Computed values

Within HSE06, Hf substituting for Al paired with a vacancy on the Al sublattice (HfAl–VAl) in 2H-AlN (charge -1, spin 1/2, about C1 symmetry, nucleus: Al with 4 N at 1.87 to 1.89 Å, 1.89 Å from the atom with the most spin) (remark: the sign means little, as η is near 1) is found to have an e²qQ/h of ²⁷Al of -4.37 MHz and a η_EFG of 0.95.
C substituting for O paired with La substituting for Al (CO–LaAl) in α-Al2O3 (charge +1, spin 1/2, about C1 symmetry, nucleus: Al with 6 O at 1.83 to 2.03 Å, 2.53 Å from the atom with the most spin) was studied in PBEsol on HSE06 geometries (remark: this charge is never the stable one; the sign means little, as η is near 1), where its e²qQ/h of ²⁷Al equals 2.03 MHz.